Formula, Symmetry, Functional, Result, experiment
Al4Y3, Cmcm, r²SCAN, ρ 3.78 g cm⁻³; decomposition energy ΔEd (compound minus competing phases) 57 meV/atom; E_coh 4.29 eV atom⁻¹; Fermi-level density of states 0.70 per eV per atom, -
Hg6TeTl2, Fmmm, r²SCAN, ρ 10.82 g cm⁻³; E_coh 1.11 eV atom⁻¹; Fermi-level density of states 0.20 per eV per atom, -
Fe15P64Zr, C2, r²SCAN, ρ 4.19 g cm⁻³; E_coh 3.95 eV atom⁻¹, -
SrSn3Se4, Pm, r2SCAN+rVV10, ρ 5.66 g cm⁻³; decomposition energy ΔEd (compound minus competing phases) 31 meV/atom; E_coh 3.80 eV atom⁻¹, -
IrLa2O6, P2_12_12_1, r²SCAN, ρ 7.11 g cm⁻³; decomposition energy ΔEd (compound minus competing phases) 15 meV/atom; E_coh 6.02 eV atom⁻¹, -
BaSn2Zn2, I4/mmm, r²SCAN, ρ 6.45 g cm⁻³; decomposition energy ΔEd (compound minus competing phases) 19 meV/atom; E_coh 2.73 eV atom⁻¹; Fermi-level density of states 0.23 per eV per atom, "BaSn2Zn2 (CaBe2Ge2 type, P4/nmm): density 6.63 g/cm³ (measured density)"
Cu15Lu16O48V, P1, r2SCAN+U, ρ 8.71 g cm⁻³; decomposition energy ΔEd (compound minus competing phases) 81 meV/atom; Fermi-level density of states 0.06 per eV per atom, -
BaGeN2, Pbca, r²SCAN, ρ 6.26 g cm⁻³; decomposition energy ΔEd (compound minus competing phases) 61 meV/atom; E_coh 4.50 eV atom⁻¹, -
tetradymite (Bi2STe2), -, vdW-DF-cx, ρ 7.56 g cm⁻³; decomposition energy ΔEd (compound minus competing phases) -13 meV/atom, density 7.4 g/cm³ (tetradymite)
Pr2Pd2Ag, P4/mbm, r²SCAN, ρ 8.47 g cm⁻³; decomposition energy ΔEd (compound minus competing phases) 21 meV/atom; Fermi-level density of states 0.68 per eV per atom, -
Pr4Sb3Se, P2/c, r²SCAN, ρ 6.52 g cm⁻³; decomposition energy ΔEd (compound minus competing phases) 1 meV/atom; Fermi-level density of states 0.26 per eV per atom, -
CePdIn4, Cmcm, r2SCAN+rVV10, ρ 8.35 g cm⁻³; decomposition energy ΔEd (compound minus competing phases) 2 meV/atom; E_coh 3.82 eV atom⁻¹; Fermi-level density of states 0.39 per eV per atom, -
Pd13Al2, C2/m, r²SCAN, ρ 10.82 g cm⁻³; decomposition energy ΔEd (compound minus competing phases) 19 meV/atom; E_coh 4.38 eV atom⁻¹; Fermi-level density of states 1.08 per eV per atom, -
Ba3FeN3, P63/m, r²SCAN, ρ 5.36 g cm⁻³; decomposition energy ΔEd (compound minus competing phases) -55 meV/atom, -
NbWNi6, Pmm2, r²SCAN, ρ 11.07 g cm⁻³; decomposition energy ΔEd (compound minus competing phases) -5 meV/atom; E_coh 5.47 eV atom⁻¹; Fermi-level density of states 0.58 per eV per atom, -
C3CrNbSc2, Cmcm, r²SCAN, ρ 5.08 g cm⁻³; decomposition energy ΔEd (compound minus competing phases) 59 meV/atom; E_coh 6.38 eV atom⁻¹; Fermi-level density of states 0.34 per eV per atom, -
LaMg2N4P, I-42m, r²SCAN, ρ 4.65 g cm⁻³; decomposition energy ΔEd (compound minus competing phases) 21 meV/atom; E_coh 4.94 eV atom⁻¹, -
PtSbTe, Pbca, r2SCAN+rVV10, ρ 10.17 g cm⁻³; Fermi-level density of states 0.459 per eV per atom, -
S3Se3Zr2, Pm, r2SCAN+D4, ρ 4.62 g cm⁻³; decomposition energy ΔEd (compound minus competing phases) 50 meV/atom, -
rock-salt HgTe, -, r2SCAN+rVV10, ρ 9.87 g cm⁻³; decomposition energy ΔEd (compound minus competing phases) 94 meV/atom; E_coh 1.69 eV atom⁻¹; Fermi-level density of states 0.60 per eV per atom, "HgTe (F-43m): density 8.08 g/cm³ (single crystal, 298 K), cohesive energy 1.6 eV per atom (298 K)"
Ba3O7Zr2, I4/mmm, r²SCAN, ρ 6.07 g cm⁻³; decomposition energy ΔEd (compound minus competing phases) -1 meV/atom; E_coh 6.57 eV atom⁻¹, -
HfTe, R-3m, r2SCAN+rVV10, ρ 9.03 g cm⁻³; decomposition energy ΔEd (compound minus competing phases) 408 meV/atom; E_coh 5.00 eV atom⁻¹; Fermi-level density of states 1.07 per eV per atom, -
B4Co4MgSc, P2_1/m, r²SCAN, ρ 5.87 g cm⁻³; decomposition energy ΔEd (compound minus competing phases) 17 meV/atom; E_coh 5.31 eV atom⁻¹; Fermi-level density of states 0.32 per eV per atom, -
Hf5NiSn3, P63/mcm, r²SCAN, ρ 11.93 g cm⁻³; decomposition energy ΔEd (compound minus competing phases) 40 meV/atom; E_coh 5.62 eV atom⁻¹; Fermi-level density of states 0.79 per eV per atom, -